Simulation summary

Ir(111) with one fcc-bound O atom per four top-layer Ir atoms (2×2 periodicity), intact adsorbed SiMe3Cl, adsorption density 0.98 nm⁻²
functional: r2SCAN on r2SCAN+rVV10 geometries
remark: at best metastable, as a reacted form is lower
work function Φ of the adsorbate/substrate system: 4.45 eV

clean W(110), reacted HexSH (split into C6H13S (on W) and H (on W)), adsorption density 0.88 nm⁻²
functional: r2SCAN on r2SCAN+rVV10 geometries
remark: other products may be lower
work function Φ of the adsorbate/substrate system: 3.81 eV

TiSi₂(001) (Strukturbericht C54, clean surface), reacted AsH3 (split into AsH2 (on Si and Ti) and H (on Si and Ti)), adsorption density 0.64 nm⁻²
functional: r2SCAN on r2SCAN+rVV10 geometries
remark: the thin slab distorts; the surface is metastable, as it has a lower form; other products may be lower
work function Φ of the adsorbate/substrate system: 3.72 eV

bare Ru(0001), reacted ZnMe2 (split into CH3Zn (on Ru) and CH3 (on Ru)), coverage 0.99 per nm²
functional: r2SCAN on r2SCAN+rVV10 geometries
remark: other products may be lower
work function Φ of the adsorbate/substrate system: 4.82 eV

clean (100)-oriented TiN surface, intact adsorbed pyridine, adsorption density 0.86 nm⁻²
functional: r2SCAN on r2SCAN+rVV10 geometries
work function Φ of the adsorbate/substrate system: 3.19 eV

clean Rh(111), intact adsorbed CF3, adsorption density 1.01 nm⁻²
functional: r2SCAN on r2SCAN+rVV10 geometries
work function Φ of the adsorbate/substrate system: 5.59 eV

Mo(110) with one threefold-site O atom per two top-layer Mo atoms (2×1 periodicity), intact adsorbed MgCp2, adsorption density 0.89 nm⁻²
functional: r2SCAN on r2SCAN+rVV10 geometries
remark: partly dissociated, with a bond stretched by over 18%
work function Φ of the adsorbate/substrate system: 4.41 eV

clean Cu(111), intact adsorbed H2O, adsorption density 1.14 nm⁻²
functional: r2SCAN on r2SCAN+rVV10 geometries
work function Φ of the adsorbate/substrate system: 4.31 eV

clean (110)-oriented RuAl surface, intact adsorbed NF3, adsorption density 1.00 nm⁻²
functional: r2SCAN on r2SCAN+rVV10 geometries
remark: at best metastable, as a reacted form is lower
work function Φ of the adsorbate/substrate system: 4.96 eV

bare CoSi2(111), ending in a Si-Co-Si trilayer, reacted acetic acid (split into C2H3O (on Co and Si) and OH (on Si)), coverage 0.91 per nm²
functional: r2SCAN on r2SCAN+rVV10 geometries
remark: other products may be lower
work function Φ of the adsorbate/substrate system: 4.74 eV

clean Co(0001), intact adsorbed MeOH, adsorption density 1.19 nm⁻²
functional: r2SCAN on r2SCAN+rVV10 geometries
work function Φ of the adsorbate/substrate system: 4.06 eV